{"formula": "[Ni(H2O)6]³⁺(aq) ⇌ [Ni(OH)(H2O)5]²⁺(aq) + H⁺(aq)", "xc": "LC-ωPBE-D3(BJ)/SMD//B3LYP-D4 with no outer waters and a literature proton hydration energy", "remark": "the same calculation in ωB97M-V/SMD missed its lab check; the method's mean absolute error on like measurements is 4.1 log units; a ligand is largely a radical, so the oxidation state is only formal", "acid ionization constant (pK_a) at 25 °C": -16.0}
{"formula": "dissociation of [WO2(H3SiO4)(OH)(H2O)2] into [WO3(H3SiO4)]⁻, H⁺ and 2 H2O in water", "case": "ligand, in any protonation state: silicate", "xc": "LC-ωPBE-D3(BJ)/SMD//B3LYP-D4 with no outer waters and a literature proton hydration energy", "remark": "the same calculation in ωB97M-V/SMD missed its lab check; the method's mean absolute error on like measurements is 4.1 log units", "acid ionization constant (pK_a) at 25 °C": 2.2}